Calculated properties

DyZnAsO (space group R-3m), H_i by the study of a defect (r²SCAN, against HSE06's band edges) => E_f(defect) at EF = (EV + EC)/2 for the most favorable chemical potentials 0.36 eV
Gd3IrTe2 (gadolinium iridium telluride) (space group P21/m) by r²SCAN+rVV10 => enthalpy of formation -1.33 eV/atom
Na6Sr4TaSbO12 (space group F222) by r2SCAN meta-GGA => shear elastic modulus 52 GPa, Young's modulus 130 GPa
Hf5FeSb2 (hafnium iron antimonide) (space group I4/mcm) by r2SCAN meta-GGA => enthalpy of formation -0.44 eV/atom
MnGa3Al4O12 (manganese gallium aluminum oxide) (space group P-1) by r²SCAN+U => net magnetization 0.00 μ_B/atom
CaGeN2 (space group I-42d) by HSE06 hybrid DFT => enthalpy of formation -0.66 eV/atom
HgIn2GaSnP5 (space group C2) by r²SCAN+rVV10 => hydrogenic donor binding energy 4.5 meV, hydrogenic donor radius 112.8 angstrom, static dielectric constant for point-charge screening 14.3
La4Si3O12 (space group I-43d) by r2SCAN meta-GGA => enthalpy of formation -3.50 eV/atom
MoOsIrB (molybdenum osmium iridium boride) (space group P-3m1) by r2SCAN meta-GGA => enthalpy of formation 0.07 eV/atom
BeGa2O4 (beryllium gallium oxide) (space group R-3) by r2SCAN meta-GGA => shear elastic modulus 58 GPa, Young's modulus 155 GPa
ZrBr2 (zirconium bromide) (space group P-1) by r²SCAN+rVV10 => enthalpy of formation -1.46 eV/atom [lab value: ZrBr2 (phase not stated): formation enthalpy = -418 kJ/mol]
Sc2Hf2Zr3NbN8 (space group Cmmm) by DFT-LDA => volume per atom 11.1 A^3/atom